Formula; Functional; Remark; Log10 of the desorption rate constant in s⁻¹ (200 °C); Log10 of the desorption rate constant in s⁻¹ (300 °C); Log10 of the desorption rate constant in s⁻¹ (400 °C)
MoOI2 on Mo(321); detailed balance with unit sticking on RPBE//rev-vdW-DF2; "the same calculation in rev-vdW-DF2 missed its lab check on binding energies; a bond is so stretched that an adsorbate may be little more than its pieces; some starts fell apart, so it may be short-lived"; -38.7; -28.7; -21.7
MoI4 adsorbed on Mo/Si-terminated tetragonal MoSi2(110); detailed balance with unit sticking on rev-vdW-DF2; this method missed its lab check on binding energies; -44.9; -33.8; -26.0
SiF2 on Ir(111); detailed balance with unit sticking on RPBE//rev-vdW-DF2; the same calculation in rev-vdW-DF2 missed its lab check on binding energies; -10.1; -5.5; -2.2
CF2O adsorbed on Rh(111); detailed balance with unit sticking on rev-vdW-DF2; this method missed its lab check on binding energies; 11.4; 12.4; 13.0
SiCl4 adsorbed on Si-terminated CoSi2(111); detailed balance with unit sticking on optB88-vdW//rev-vdW-DF2; the same calculation in rev-vdW-DF2 missed its lab check on binding energies; 10.8; 11.6; 12.1
PF3 on Ru(0001); detailed balance with unit sticking on RPBE//rev-vdW-DF2; the same calculation in rev-vdW-DF2 missed its lab check on binding energies; 4.6; 6.6; 8.0
SiCl3CH3 adspecies on the Si termination of C54 TiSi2(111); detailed balance with unit sticking on r2SCAN+rVV10//rev-vdW-DF2; the same calculation in rev-vdW-DF2 missed its lab check on binding energies; 12.5; 13.0; 13.4